Simulation summary

Q: What does HSE06 + spin-orbit coupling give for free carriers (electrons) in ScSbO4 (space group Cmmm)?
A: The Seebeck coefficient at 900 K and a carrier concentration of 1e+18 cm⁻³ is -514 μV K⁻¹, the Seebeck coefficient at 900 K and a carrier concentration of 1e+19 cm⁻³ is -318 μV K⁻¹ and the Seebeck coefficient at 900 K and a carrier concentration of 1e+20 cm⁻³ is -142 μV K⁻¹.

Task: estimate the r2SCAN + spin-orbit coupling result for valence-band holes in NaCl-type CsF.
Answer: Seebeck coefficient at 900 K and a carrier concentration of 1e+18 cm⁻³ 913 μV K⁻¹, Seebeck coefficient at 900 K and a carrier concentration of 1e+19 cm⁻³ 715 μV K⁻¹, Seebeck coefficient at 900 K and a carrier concentration of 1e+20 cm⁻³ 517 μV K⁻¹ and Seebeck coefficient at 900 K and a carrier concentration of 1e+21 cm⁻³ 321 μV K⁻¹

Q: What does HSE06 + spin-orbit coupling give for valence-band holes in SnBa2 (space group Pnma)?
A: The Seebeck coefficient at 900 K and a carrier concentration of 1e+18 cm⁻³ is -82 μV K⁻¹, the Seebeck coefficient at 900 K and a carrier concentration of 1e+19 cm⁻³ is 146 μV K⁻¹, the Seebeck coefficient at 900 K and a carrier concentration of 1e+20 cm⁻³ is 226 μV K⁻¹ and the Seebeck coefficient at 900 K and a carrier concentration of 1e+21 cm⁻³ is 106 μV K⁻¹.

Q: What does HSE06 + spin-orbit coupling give for valence-band holes in MoLa6O12 (space group R-3) (remark: The holes are so heavy that they may hop rather than move in bands, which the calculation assumes)?
A: The Seebeck coefficient at 900 K and a carrier concentration of 1e+18 cm⁻³ is 847 μV K⁻¹, the Seebeck coefficient at 900 K and a carrier concentration of 1e+19 cm⁻³ is 649 μV K⁻¹, the Seebeck coefficient at 900 K and a carrier concentration of 1e+20 cm⁻³ is 450 μV K⁻¹ and the Seebeck coefficient at 900 K and a carrier concentration of 1e+21 cm⁻³ is 250 μV K⁻¹.

Q: What does HSE06 + spin-orbit coupling give for holes in Sr2CaO3 (space group Fddd)?
A: The Seebeck coefficient at 900 K and a carrier concentration of 1e+18 cm⁻³ is 845 μV K⁻¹, the Seebeck coefficient at 900 K and a carrier concentration of 1e+19 cm⁻³ is 647 μV K⁻¹, the Seebeck coefficient at 900 K and a carrier concentration of 1e+20 cm⁻³ is 449 μV K⁻¹ and the Seebeck coefficient at 900 K and a carrier concentration of 1e+21 cm⁻³ is 255 μV K⁻¹.

Q: What does HSE06 + spin-orbit coupling give for valence-band holes in CsKCl2O8 (space group R-3m) (remark: The holes are so heavy that they may hop rather than move in bands, which the calculation assumes)?
A: The Seebeck coefficient at 900 K and a carrier concentration of 1e+18 cm⁻³ is 916 μV K⁻¹, the Seebeck coefficient at 900 K and a carrier concentration of 1e+19 cm⁻³ is 718 μV K⁻¹, the Seebeck coefficient at 900 K and a carrier concentration of 1e+20 cm⁻³ is 519 μV K⁻¹ and the Seebeck coefficient at 900 K and a carrier concentration of 1e+21 cm⁻³ is 320 μV K⁻¹.

Q: What does r2SCAN + spin-orbit coupling give for free carriers (electrons) in ZrSrGeO5 (space group C2/c)?
A: The Seebeck coefficient at 900 K and a carrier concentration of 1e+18 cm⁻³ is -564 μV K⁻¹, the Seebeck coefficient at 900 K and a carrier concentration of 1e+19 cm⁻³ is -367 μV K⁻¹, the Seebeck coefficient at 900 K and a carrier concentration of 1e+20 cm⁻³ is -182 μV K⁻¹ and the Seebeck coefficient at 900 K and a carrier concentration of 1e+21 cm⁻³ is -58 μV K⁻¹.

Task: estimate the r2SCAN + spin-orbit coupling result for free carriers (electrons) in ordoñezite (ZnSb2O6).
Answer: Seebeck coefficient at 900 K and a carrier concentration of 1e+18 cm⁻³ -461 μV K⁻¹, Seebeck coefficient at 900 K and a carrier concentration of 1e+19 cm⁻³ -267 μV K⁻¹ and Seebeck coefficient at 900 K and a carrier concentration of 1e+20 cm⁻³ -104 μV K⁻¹

Q: What does r2SCAN + spin-orbit coupling give for valence-band holes in BiBa2O4 (space group P1) (remark: The undoped crystal's own electrons and holes change the coefficient by 10 μV/K or more up to 10¹⁹ per cm³ at 300 K, up to 10²⁰ at 600 K and up to 10²⁰ at 900 K, and the second set's often at heavier doping and lower temperature too. Those values, of which some even have their sign reversed, hang on the gap, and on giving electrons and holes the same relaxation time. r2SCAN usually makes a gap too narrow. HSE06 gives these bands a gap of 0.59 eV)?
A: The Seebeck coefficient at 900 K and a carrier concentration of 1e+18 cm⁻³ is -95 μV K⁻¹, the Seebeck coefficient at 900 K and a carrier concentration of 1e+19 cm⁻³ is -76 μV K⁻¹, the Seebeck coefficient at 900 K and a carrier concentration of 1e+20 cm⁻³ is 92 μV K⁻¹ and the Seebeck coefficient at 900 K and a carrier concentration of 1e+21 cm⁻³ is 62 μV K⁻¹.

Q: What does r2SCAN + spin-orbit coupling give for valence-band holes in P2Te2O9 (space group Cc)?
A: The Seebeck coefficient at 900 K and a carrier concentration of 1e+18 cm⁻³ is 787 μV K⁻¹, the Seebeck coefficient at 900 K and a carrier concentration of 1e+19 cm⁻³ is 588 μV K⁻¹, the Seebeck coefficient at 900 K and a carrier concentration of 1e+20 cm⁻³ is 390 μV K⁻¹ and the Seebeck coefficient at 900 K and a carrier concentration of 1e+21 cm⁻³ is 195 μV K⁻¹.

Task: estimate the HSE06 + spin-orbit coupling result for electrons in SrZr(BO3)2 (space group R-3).
Answer: Seebeck coefficient at 900 K and a carrier concentration of 1e+18 cm⁻³ -810 μV K⁻¹, Seebeck coefficient at 900 K and a carrier concentration of 1e+19 cm⁻³ -612 μV K⁻¹, Seebeck coefficient at 900 K and a carrier concentration of 1e+20 cm⁻³ -413 μV K⁻¹ and Seebeck coefficient at 900 K and a carrier concentration of 1e+21 cm⁻³ -216 μV K⁻¹

Q: What does HSE06 + spin-orbit coupling give for electrons in La2O2(CO3) (space group C2/c)?
A: The Seebeck coefficient at 900 K and a carrier concentration of 1e+18 cm⁻³ is -711 μV K⁻¹, the Seebeck coefficient at 900 K and a carrier concentration of 1e+19 cm⁻³ is -513 μV K⁻¹, the Seebeck coefficient at 900 K and a carrier concentration of 1e+20 cm⁻³ is -316 μV K⁻¹ and the Seebeck coefficient at 900 K and a carrier concentration of 1e+21 cm⁻³ is -127 μV K⁻¹.

Task: estimate the r2SCAN + spin-orbit coupling result for valence-band holes in BiAgF4 (space group P4/mmm) (remark: The holes are so heavy that they may hop rather than move in bands, which the calculation assumes).
Answer: Seebeck coefficient at 900 K and a carrier concentration of 1e+18 cm⁻³ 900 μV K⁻¹, Seebeck coefficient at 900 K and a carrier concentration of 1e+19 cm⁻³ 702 μV K⁻¹, Seebeck coefficient at 900 K and a carrier concentration of 1e+20 cm⁻³ 504 μV K⁻¹ and Seebeck coefficient at 900 K and a carrier concentration of 1e+21 cm⁻³ 305 μV K⁻¹

Task: estimate the HSE06 + spin-orbit coupling result for valence-band holes in Ge3Te2Se (space group Pmmn).
Answer: Seebeck coefficient at 900 K and a carrier concentration of 1e+18 cm⁻³ 151 μV K⁻¹, Seebeck coefficient at 900 K and a carrier concentration of 1e+19 cm⁻³ 305 μV K⁻¹, Seebeck coefficient at 900 K and a carrier concentration of 1e+20 cm⁻³ 210 μV K⁻¹ and Seebeck coefficient at 900 K and a carrier concentration of 1e+21 cm⁻³ 93 μV K⁻¹

Q: What does r2SCAN + spin-orbit coupling give for free carriers (electrons) in In2TeO6 (space group P321)?
A: The Seebeck coefficient at 900 K and a carrier concentration of 1e+18 cm⁻³ is -456 μV K⁻¹, the Seebeck coefficient at 900 K and a carrier concentration of 1e+19 cm⁻³ is -262 μV K⁻¹ and the Seebeck coefficient at 900 K and a carrier concentration of 1e+20 cm⁻³ is -101 μV K⁻¹.

Task: estimate the HSE06 + spin-orbit coupling result for electrons in Ba3BN3 (space group P4/mmm).
Answer: Seebeck coefficient at 900 K and a carrier concentration of 1e+18 cm⁻³ -568 μV K⁻¹, Seebeck coefficient at 900 K and a carrier concentration of 1e+19 cm⁻³ -373 μV K⁻¹, Seebeck coefficient at 900 K and a carrier concentration of 1e+20 cm⁻³ -193 μV K⁻¹ and Seebeck coefficient at 900 K and a carrier concentration of 1e+21 cm⁻³ -106 μV K⁻¹

Q: What does r2SCAN + spin-orbit coupling give for free carriers (electrons) in PbTiP2O8 (space group C2/c)?
A: The Seebeck coefficient at 900 K and a carrier concentration of 1e+18 cm⁻³ is -806 μV K⁻¹, the Seebeck coefficient at 900 K and a carrier concentration of 1e+19 cm⁻³ is -607 μV K⁻¹, the Seebeck coefficient at 900 K and a carrier concentration of 1e+20 cm⁻³ is -408 μV K⁻¹ and the Seebeck coefficient at 900 K and a carrier concentration of 1e+21 cm⁻³ is -209 μV K⁻¹.

Task: estimate the r2SCAN + spin-orbit coupling result for valence-band holes in SrP (space group P-62m) (remark: The undoped crystal's own electrons and holes change the coefficient by 10 μV/K or more up to 10¹⁹ per cm³ at 900 K, and the second set's often at heavier doping and lower temperature too. Those values hang on the gap, and on giving electrons and holes the same relaxation time. r2SCAN usually makes a gap too narrow. HSE06 gives these bands a gap of 1.12 eV).
Answer: Seebeck coefficient at 900 K and a carrier concentration of 1e+18 cm⁻³ 93 μV K⁻¹, Seebeck coefficient at 900 K and a carrier concentration of 1e+19 cm⁻³ 430 μV K⁻¹, Seebeck coefficient at 900 K and a carrier concentration of 1e+20 cm⁻³ 257 μV K⁻¹ and Seebeck coefficient at 900 K and a carrier concentration of 1e+21 cm⁻³ 93 μV K⁻¹

Q: What does r2SCAN + spin-orbit coupling give for valence-band holes in Rh2CaGe2 (space group I4/mmm) (remark: The undoped crystal's own electrons and holes change the coefficient by 10 μV/K or more up to 10²¹ per cm³ at 300 K, up to 10²¹ at 600 K and up to 10²¹ at 900 K, and the second set's often at heavier doping and lower temperature too. Those values hang on the overlap, and on giving electrons and holes the same relaxation time. HSE06 gives these bands no gap)?
A: The Seebeck coefficient at 900 K and a carrier concentration of 1e+18 cm⁻³ is 1 μV K⁻¹, the Seebeck coefficient at 900 K and a carrier concentration of 1e+19 cm⁻³ is 1 μV K⁻¹, the Seebeck coefficient at 900 K and a carrier concentration of 1e+20 cm⁻³ is 1 μV K⁻¹ and the Seebeck coefficient at 900 K and a carrier concentration of 1e+21 cm⁻³ is 1 μV K⁻¹.

Task: estimate the r2SCAN + spin-orbit coupling result for valence-band holes in zincblende CdSe (space group F-43m) (remark: The undoped crystal's own electrons and holes change the coefficient by 10 μV/K or more up to 10¹⁸ per cm³ at 900 K, and the second set's often at heavier doping and lower temperature too. Those values hang on the gap, and on giving electrons and holes the same relaxation time. r2SCAN usually makes a gap too narrow. HSE06 gives these bands a gap of 1.39 eV).
Answer: Seebeck coefficient at 900 K and a carrier concentration of 1e+18 cm⁻³ 640 μV K⁻¹, Seebeck coefficient at 900 K and a carrier concentration of 1e+19 cm⁻³ 484 μV K⁻¹, Seebeck coefficient at 900 K and a carrier concentration of 1e+20 cm⁻³ 292 μV K⁻¹ and Seebeck coefficient at 900 K and a carrier concentration of 1e+21 cm⁻³ 140 μV K⁻¹

Q: What does r2SCAN + spin-orbit coupling give for valence-band holes in Al2MgSi2 (space group P-3m1) (remark: The undoped crystal's own electrons and holes change the coefficient by 10 μV/K or more up to 10²¹ per cm³ at 300 K, up to 10²¹ at 600 K and up to 10²¹ at 900 K, and the second set's often at heavier doping and lower temperature too. Those values, of which some even have their sign reversed, hang on the overlap, and on giving electrons and holes the same relaxation time. r2SCAN can close a real gap. HSE06 gives these bands no gap)?
A: The Seebeck coefficient at 900 K and a carrier concentration of 1e+18 cm⁻³ is -39 μV K⁻¹, the Seebeck coefficient at 900 K and a carrier concentration of 1e+19 cm⁻³ is -38 μV K⁻¹, the Seebeck coefficient at 900 K and a carrier concentration of 1e+20 cm⁻³ is -33 μV K⁻¹ and the Seebeck coefficient at 900 K and a carrier concentration of 1e+21 cm⁻³ is 24 μV K⁻¹.

Q: What does HSE06 + spin-orbit coupling give for free carriers (electrons) in Ca4PNSe (space group Cmcm)?
A: The Seebeck coefficient at 900 K and a carrier concentration of 1e+18 cm⁻³ is -533 μV K⁻¹, the Seebeck coefficient at 900 K and a carrier concentration of 1e+19 cm⁻³ is -337 μV K⁻¹ and the Seebeck coefficient at 900 K and a carrier concentration of 1e+20 cm⁻³ is -156 μV K⁻¹.

Q: What does r2SCAN + spin-orbit coupling give for holes in BeSnAsP (space group Cc) (remark: The undoped crystal's own electrons and holes change the coefficient by 10 μV/K or more up to 10¹⁸ per cm³ at 900 K, and the second set's often at heavier doping and lower temperature too. Those values hang on the gap, and on giving electrons and holes the same relaxation time. r2SCAN usually makes a gap too narrow. HSE06 gives these bands a gap of 1.34 eV)?
A: The Seebeck coefficient at 900 K and a carrier concentration of 1e+18 cm⁻³ is 570 μV K⁻¹, the Seebeck coefficient at 900 K and a carrier concentration of 1e+19 cm⁻³ is 411 μV K⁻¹, the Seebeck coefficient at 900 K and a carrier concentration of 1e+20 cm⁻³ is 232 μV K⁻¹ and the Seebeck coefficient at 900 K and a carrier concentration of 1e+21 cm⁻³ is 101 μV K⁻¹.

Q: What does HSE06 + spin-orbit coupling give for valence-band holes in ZrSc2Ag2S6 (space group P-31m)?
A: The Seebeck coefficient at 900 K and a carrier concentration of 1e+18 cm⁻³ is 733 μV K⁻¹, the Seebeck coefficient at 900 K and a carrier concentration of 1e+19 cm⁻³ is 535 μV K⁻¹, the Seebeck coefficient at 900 K and a carrier concentration of 1e+20 cm⁻³ is 337 μV K⁻¹ and the Seebeck coefficient at 900 K and a carrier concentration of 1e+21 cm⁻³ is 143 μV K⁻¹.